- Ca$_{4}$Sb$_{2}$Te in I$\bar{4}$2d: r2SCAN energy of the cheapest swap of two unlike atoms 0.10 eV
- Ni$_{2}$Nb$_{3}$Ta in Fmm2: r2SCAN bulk modulus 210 GPa